Within HSE06@PBE, Tl<sub>2</sub>Ga<sub>2</sub>SSe<sub>3</sub> [P3m1] (remark: doubtful: the gap is so narrow that the bands may be crossed or inverted) is found to have a calculated E<sub>gap</sub> of 0.1 eV.